First-principles data

compound  system  functional  remark  Arrhenius activation energy of molecular desorption (250 °C) [eV]  log10 of the rate constant of molecular desorption in s⁻¹ (150 °C)  log10 of the rate constant of molecular desorption in s⁻¹ (250 °C)  log10 of the rate constant of molecular desorption in s⁻¹ (350 °C)  log10 of the rate constant of molecular desorption in s⁻¹ (450 °C)
amorphous SiO2 with 4.1 OH per nm²  isopropanol adsorbed, 1.45 nm² cell  transition-state theory on optB88-vdW//r²SCAN+rVV10  not checked against measurements; one patch of a glass that a learned potential made; the slab has a lower form  1.12  3.9  6.5  8.2  9.4